Simulation summary

hybrid DFT (HSE06) gives Rb2LiBi (Cmcm) a softest optical mode frequency at q = 0 (negative if unstable) of 38.93 1/cm.
DFT-PBEsol gives AlTa2 (I4/mmm, #139) a N(E) within ~0.2 eV of E_F of 0.963 states/eV per atom and a mean Fermi speed of 3.075 10⁵ m/s.